Simulation summary

Ta2RhAu3 (space group Pm); r²SCAN; density of states within about 0.4 eV of the Fermi energy 0.636 states/eV per atom; maximum zone-centre vibrational frequency of the computational cell 186.1 cm⁻¹; mixing enthalpy with respect to Cmcm TaRh2 and Cmcm TaAu2 30.73 meV atom⁻¹
Ba2SnGe (space group Amm2), (001) in-plane biaxial strain of +1.5%; r²SCAN; unit-cell edge length a 4.582 Å; lattice parameter b 5.333 Å; cell length c 12.22 Å; density ρ 5.183 g/cm^3; average nearest-neighbor distance 3.213 Å; d_min(Ge–first shell) 2.846 Å
Pd4Au (space group C2/m); PET-OMat-S (machine-learned potential); incompressibility 156 GPa
RbYTe2 (space group P-3m1); SG4; static dielectric constant ε0 13.2
Be2ZnCdTe4 (space group Pm); GGA-PBEsol; incompressibility 52 GPa
Zr2LiAu (space group P4/mmm); GGA-PBEsol; density of states within about 0.2 eV of the Fermi energy 0.986 states/eV per atom; ⟨vF⟩ 4.134 10⁵ m/s; ħω_p (directional average) 5.658 eV; in-plane Drude plasma frequency 5.837 eV; c-axis Drude plasma frequency 5.280 eV; direction-averaged ρλ 7.630 10⁻¹⁶ Ω m²
RbScS2 (space group P63/mmc), cell parameters taken from CsScS2; r²SCAN; average nearest-neighbor distance 2.841 Å; mean Rb-site bond distance (CN = 6) 3.400 Å
TiZrInGa (space group P4mm); optB88-vdW; density of states within about 0.2 eV of the Fermi energy 0.744 states/eV per atom; ⟨vF⟩ 3.485 10⁵ m/s